We ran vdW-DF2 on a Ti atom occupying a Sc lattice site in Sc$_{2}$Pt$_{9}$Ni intermetallic (P4/mmm, #123) (1 of 4 replaced) (remark: doubtful: it includes the strain energy of another functional's geometry) and found that its substitution energy E$_{sub}$ is 0.86 eV. When an Ag atom occupying a Nb lattice site (5-fold site) in gamma-Nb$_{4}$N$_{3}$ (1 of 20 replaced) is calculated with r2SCAN+SOC, the substitution energy E$_{sub}$ is 3.25 eV. We ran DFT-PBEsol on a Co atom occupying a Ni lattice site in L21 ScNi$_{2}$Al (1 of 16 replaced) and found that its substitution energy E$_{sub}$ is 0.31 eV. When an As atom occupying a S lattice site (next to 1 Cu, 1 Hf and 2 Sc) in scandium copper hafnium sulfide (ScCuHfS$_{4}$) (Imma, #74) (1 of 16 replaced) is calculated with DFT-HSE06 (remark: doubtful: it includes the strain energy of another functional's geometry), the substitution energy E$_{sub}$ is 3.10 eV. We ran MACE-MPA-0+D3(BJ) (machine-learned potential) on a S atom occupying an O lattice site (site 7 of 8) in silver niobium oxide (AgNb$_{3}$O$_{8}$) (Cm, #8) (1 of 24 replaced) and found that its substitution energy E$_{sub}$ is 3.80 eV. We ran MACE-MPA-0 (machine-learned potential) on a Cd atom occupying an Al lattice site (next to 4 Sb) in In$_{4}$Al$_{3}$As$_{2}$Sb$_{5}$ (Cm, #8) (1 of 9 replaced) and found that its substitution energy E$_{sub}$ is 0.26 eV. When a Li atom occupying a Cu lattice site (6-fold site) in nickel copper sulfide (Ni$_{3}$Cu$_{3}$S$_{8}$) (R$\bar{3}$m, #166) (1 of 6 replaced) is calculated with DFT-r2SCAN, the substitution energy E$_{sub}$ is -0.89 eV. When Hg substituting for Al in delafossite AgAlO2 (R-3m) (1 in 7) is calculated with DFT-r2SCAN, the substitution energy E$_{sub}$ is 9.75 eV. We ran MACE-MPA-0 (machine-learned potential) on Cu substituting for Cr in HfWCr4 (F-43m) (1 in 16) and found that its substitution energy E$_{sub}$ is 0.58 eV. We ran DFT-r2SCAN on Ca substituting for Ta in 2H-TaSe2 (P63/mmc) (1 in 8) (remark: doubtful: it includes the strain energy of another functional's geometry) and found that its substitution energy E$_{sub}$ is 0.58 eV. We ran rVV10 on a Se atom occupying a S lattice site (site 1 of 6) in niobium tungsten molybdenum sulfide (NbWMoS$_{6}$) (P3m1, #156) (1 of 24 replaced) and found that its substitution energy E$_{sub}$ is 0.67 eV. When a Pt atom occupying a Cu lattice site in vanadium gold copper carbide (V$_{4}$AuCuC$_{2}$) (P$\bar{6}$m2, #187) (1 of 4 replaced) is calculated with DFT-HSE06, the substitution energy E$_{sub}$ is -2.00 eV. We ran DFT-r2SCAN on Zr substituting for Ta in MgTa2O6 (P42/mnm) (1 in 8) (remark: doubtful) and found that its substitution energy E$_{sub}$ is 1.28 eV. We ran PET-MAD-S 1.6 (machine-learned potential) on a Pb atom occupying a Ti lattice site (11-fold site) in Ti$_{2}$Sn intermetallic (P6$_{3}$/mmc, #194) (1 of 24 replaced) and found that its substitution energy E$_{sub}$ is 2.85 eV. We ran r2SCAN+D3(BJ)-ATM on Rh substituting for Sn in Cu2ZnSnSe4 (I-42m) (1 in 4) and found that its substitution energy E$_{sub}$ is 1.43 eV. When a Te dopant on a S site (TeS) (next to 3 Hf) in HfTaS2Se2 (No. 156) (1 out of 8) is calculated with r2SCAN+D3(BJ), the substitution energy E$_{sub}$ is 1.70 eV. We ran DFT-PBEsol on a Zn atom occupying an Ag lattice site in Ca$_{3}$Ag$_{3}$As$_{2}$Sb (P31m, #157) (1 of 18 replaced) (remark: doubtful) and found that its substitution energy E$_{sub}$ is 0.80 eV. We ran DFT-r2SCAN on Ge substituting for Ga (site 3 of 4) in Ga4Al3N5P2 (Cm) (1 in 8) and found that its substitution energy E$_{sub}$ is 2.28 eV. When a Tl atom occupying an In lattice site (site 2 of 2) in rubidium indium sulfide (Rb$_{4}$In$_{2}$S$_{5}$) (P$\bar{1}$, #2) (1 of 8 replaced) is calculated with DFT-HSE06 (remark: doubtful: it includes the strain energy of another functional's geometry), the substitution energy E$_{sub}$ is 1.42 eV. When a Cu atom occupying an Al lattice site (next to 6 Al and 8 Ru) in Ru$_{2}$Al$_{3}$ intermetallic (I4/mmm, #139) (1 of 15 replaced) is calculated with r2SCAN+rVV10 (remark: doubtful: it includes the strain energy of another functional's geometry), the substitution energy E$_{sub}$ is 2.25 eV. We ran PET-OMat-S (machine-learned potential) on a Pb atom occupying an Ag lattice site (next to 6 Al and 3 Y) in YAgAl intermetallic (P31m, #157) (1 of 9 replaced) and found that its substitution energy E$_{sub}$ is 0.98 eV. When a S atom occupying an O lattice site in ruthenium copper oxide (Ru$_{4}$Cu$_{3}$O$_{12}$) (Im$\bar{3}$, #204) (1 of 24 replaced) is calculated with DFT-HSE06, the substitution energy E$_{sub}$ is 1.93 eV. When a Ga atom occupying an Au lattice site in Sr$_{3}$Au$_{2}$ intermetallic (R$\bar{3}$, #148) (1 of 12 replaced) is calculated with optB88-vdW (remark: doubtful: it includes the strain energy of another functional's geometry), the substitution energy E$_{sub}$ is 1.15 eV. We ran DFT-PBEsol on a Se atom occupying an In lattice site in wurtzite indium mononitride (1 of 24 replaced) and found that its substitution energy E$_{sub}$ is 3.63 eV.